MS-PBEl gives NbMoSe3Te (Pmn21) a density of states within about 0.4 eV of the Fermi level of 0.630 states/eV per atom. MVS gives Y substituting for Zr (4-fold site) in Zr3TiO8 (Fmm2) (1 in 6) a net spin moment of the cell of 1 μB and a largest spin moment on one atom of 0.122 μB. DFT-LDA gives the Ti2C (100) surface (Pnma) (9.9 Å thick film) (remark: doubtful: it includes the strain energy of another functional's geometry) a surface energy of 3.1 J/m2. r2SCAN+rVV10 gives the BaBi2O6 (010) surface (Fddd) (8.1 Å thick film) a surface energy of 0.9 J/m2. TM predicts that the HfTaNb2C4 (11-20) surface (R3m) (7.9 Å thick film) (remark: doubtful: it includes the strain energy of another functional's geometry) has a surface energy of 3.7 J/m2. GGA-PBEsol predicts that Sn2SiGeO8 (I-4m2) has a shear modulus (Hill average) of 81.33 GPa, a Young's modulus (Hill average) of 214.5 GPa, an elastic constant C11 of 341.4 GPa, an elastic constant C12 of 73.09 GPa, an elastic constant C13 of 137.9 GPa and an elastic constant C33 of 424.7 GPa. GGA-PBEsol predicts that Sn_Sb in Cs2Ba3Cu2Sb2S10 (P-1) (substitution level 1/4) has a net spin moment of the cell of 0.997 μB and a largest spin moment on one atom of 0.096 μB. rev-vdW-DF2+U gives WVO4 (Pmn2_1) a magnetic moment of 0.3 μB/atom. r2SCAN+SOC gives SrCa2Zn2Si2 (R-3m) (remark: doubtful: it includes the strain energy of another functional's geometry) a formation energy of -0.4 eV/atom. GGA-PBEsol gives an isolated sheet of Sb4Se5S a hole mass (harmonic mean over directions) of 0.564 m_e and an energy of mixing from Sb2S3 and Sb2Se3 as such sheets of -2.29 meV/atom. GGA-PBEsol gives K2AgAuC4 (Pmmm) a volume of 24 Å³/atom. GGA-PBEsol gives Fe6Ga (R-3m) a density of states within about 0.2 eV of the Fermi level of 1.026 states/eV per atom, a spin polarisation near the Fermi level of 12.13 %, a shear modulus (Hill average) of 82.87 GPa, a Young's modulus (Hill average) of 212.6 GPa, an elastic constant C11 of 311.8 GPa and an elastic constant C12 of 97.95 GPa.